DFT results

SmAuPb (space group P6$_{3}$/mmc, No. 194) was studied in r2SCAN meta-GGA, where its Im ε$_{inter}$ at ħω = 0.5 eV equals 50, its Im ε$_{inter}$ at ħω = 0.75 eV equals 61, its Im ε$_{inter}$ at ħω = 1 eV equals 35, its Im ε$_{inter}$ at ħω = 1.25 eV equals 25, its Im ε$_{inter}$ at ħω = 1.5 eV equals 26 and its Im ε$_{inter}$ at ħω = 2 eV equals 18.

Within r2SCAN meta-GGA, Cu$_{2}$AuSn (space group Ama2, No. 40) is found to have an Im ε$_{inter}$ at ħω = 3 eV of 10 and an Im ε$_{inter}$ at ħω = 5 eV of 6.0.

Mg$_{2}$MoIr$_{5}$B$_{2}$ (space group P4/mbm, No. 127) was studied in r2SCAN meta-GGA, where its Im ε$_{inter}$ at ħω = 3 eV equals 24 and its Im ε$_{inter}$ at ħω = 5 eV equals 10.

Ag$_{5}$Sn$_{3}$ (space group Cmcm, No. 63) was studied in r2SCAN meta-GGA, where its Im ε$_{inter}$ at ħω = 0.5 eV equals 150, its Im ε$_{inter}$ at ħω = 0.75 eV equals 96, its Im ε$_{inter}$ at ħω = 1 eV equals 56, its Im ε$_{inter}$ at ħω = 1.25 eV equals 37, its Im ε$_{inter}$ at ħω = 1.5 eV equals 31 and its Im ε$_{inter}$ at ħω = 2 eV equals 21.